Crystal	System	Method	Remark	Bader charge of Ru (ground state) [e]	Bader charge of Ru (with the core hole, counting its charge) [e]
bare Ru(0001)	surface Ru atom (bonded to 9 Ru, and to Cl and Ti of the adsorbate; 0.1 Å above the adsorbate-free surface's top heavy atom) beside the adsorbed product of the step TiCl2* → TiCl* + Cl* (earlier: TiCl4 dissociates at its bond to Cl, then the fragment gives Cl to the face), coverage 0.99 per nm²	r2SCAN on r2SCAN+rVV10 geometries	the product may have lower forms	-0.12	-0.36